Crystal; Case; Theory; Remark; Activation barrier for hopping [eV]
hafnon (hafnium(IV) silicate); Ge hopping between interstitial positions, path: the lowest for long-range travel along one line, charge +4; hybrid DFT (HSE06); "depends on the cell's size; not checked against measurements"; 1.19